Task: estimate the DFT (PBE) result for InAlNSb [#160] (uniaxially strained by -1.5% along [1-100]).
Answer: mean ε_trans 0.597 %

Q: What does MACE-MPA-0 (machine-learned potential) give for CrNbCN [#160]?
A: The ΔHf is -0.48 eV/atom.

Task: estimate the DFT (PBEsol) result for NaSn3 [#221] (uniaxially strained by +2.4% along [001], zero transverse strain).
Answer: density of states within about 0.2 eV of the Fermi energy 0.439 states/eV per atom, strain-induced change in total energy 2.690 meV per atom and applied uniaxial stress (σ > 0 for tension) 1.278 GPa

Q: What does MACE-MPA-0 (machine-learned potential) give for PbNi2O3 [Cmmm] (remark: doubtful: it relaxed to a cell whose proportions differ from the given one's by over 8%)?
A: The G_VRH is 53.10 GPa, the Young's modulus E in the Hill approximation is 136.1 GPa, the ν (Hill average) is 0.281, the polycrystalline longitudinal sound velocity is 4.983 km s⁻¹, the transverse elastic wave velocity in the polycrystal is 2.749 km s⁻¹ and the Debye characteristic temperature from elastic data is 372.6 K.